Computed values

Calculations on NiZr2Te4 in Cm with r2SCAN+rVV10 yield an absorptive part of the interband relative permittivity at 3 eV of 13 and an absorptive part of the interband relative permittivity at 5 eV of 8.6.
Calculations on Hf2CuIn in I4/mmm with DFT (r2SCAN) yield an absorptive part of the interband relative permittivity at 0.5 eV of 67, an absorptive part of the interband relative permittivity at 0.75 eV of 52, an absorptive part of the interband relative permittivity at 1 eV of 43, an absorptive part of the interband relative permittivity at 1.25 eV of 29, an absorptive part of the interband relative permittivity at 1.5 eV of 20 and an absorptive part of the interband relative permittivity at 2 eV of 19.
With DFT (r2SCAN), we obtain for MgNi5Al6 in Cmmm an absorptive part of the interband relative permittivity at 0.5 eV of 72, an absorptive part of the interband relative permittivity at 0.75 eV of 27, an absorptive part of the interband relative permittivity at 1 eV of 17, an absorptive part of the interband relative permittivity at 1.25 eV of 9.4, an absorptive part of the interband relative permittivity at 1.5 eV of 8.7 and an absorptive part of the interband relative permittivity at 2 eV of 17.
Calculations on Sr4Cu2Au5 in P2/m with DFT (r2SCAN) yield an absorptive part of the interband relative permittivity at 3 eV of 6.5 and an absorptive part of the interband relative permittivity at 5 eV of 4.6.